Simulation summary

Within r2SCAN+U, Ca8Zn3CoSi8O28 (space group P-4) is found to have an average net Bader charge per Ca atom of 1.66 e, an average net Bader charge per Zn atom of 1.35 e, an average net Bader charge per Co atom of 1.38 e, an average net Bader charge per Si atom of 3.30 e and an average net Bader charge per O atom of -1.61 e. Within r2SCAN+rVV10, bismuth(V) fluoride (BiF5) (space group C2/c, monoclinic) is found to have an average net Bader charge per Bi atom of 3.00 e and an average net Bader charge per F atom of -0.60 e. Within r2SCAN, Ca2IrZn6 (space group P-3m1, trigonal) is found to have an average net Bader charge per Ca atom of 1.37 e, an average net Bader charge per Ir atom of -1.51 e and an average net Bader charge per Zn atom of -0.21 e. RbPb2Ta3O10 (space group P4/mmm, tetragonal) was studied in r2SCAN, where its average net Bader charge per Rb atom equals 0.91 e, its average net Bader charge per Pb atom equals 1.46 e, its average net Bader charge per Ta atom equals 2.98 e and its average net Bader charge per O atom equals -1.28 e. Within r2SCAN+rVV10, Am(H2SO4)2(HSO4)2 (space group P-1, triclinic) is found to have an average net Bader charge per Am atom of 1.72 e, an average net Bader charge per H atom of 0.67 e, an average net Bader charge per S atom of 4.06 e and an average net Bader charge per O atom of -1.38 e. Within r2SCAN, WMo2 (space group P-1) is found to have an average net Bader charge per W atom of -0.14 e and an average net Bader charge per Mo atom of 0.07 e. Rh14IrCu (space group Amm2, orthorhombic) was studied in r2SCAN, where its average net Bader charge per Rh atom equals -0.01 e, its average net Bader charge per Ir atom equals -0.22 e and its average net Bader charge per Cu atom equals 0.30 e. La2Pd3InGe4 (space group P-4m2) was studied in r2SCAN, where its average net Bader charge per La atom equals 1.58 e, its average net Bader charge per Pd atom equals -0.79 e, its average net Bader charge per In atom equals 0.30 e and its average net Bader charge per Ge atom equals -0.27 e. Pd3Ag5 (space group Cmmm, orthorhombic) was studied in r2SCAN, where its average net Bader charge per Pd atom equals -0.17 e and its average net Bader charge per Ag atom equals 0.10 e. C4H14GaN (space group Pnma, orthorhombic) was studied in r2SCAN+rVV10, where its average net Bader charge per N atom equals -1.15 e, its average net Bader charge per H atom equals -0.02 e, its average net Bader charge per Ga atom equals 1.19 e and its average net Bader charge per C atom equals 0.06 e. Nb5Rh4Pd (space group P4/mmm) was studied in r2SCAN, where its average net Bader charge per Nb atom equals 1.00 e, its average net Bader charge per Rh atom equals -1.03 e and its average net Bader charge per Pd atom equals -0.91 e. YbFePoO6 (space group P-31c, trigonal) was studied in r2SCAN+U, where its average net Bader charge per Yb atom equals 2.26 e, its average net Bader charge per Fe atom equals 1.94 e, its average net Bader charge per Po atom equals 3.01 e and its average net Bader charge per O atom equals -1.20 e.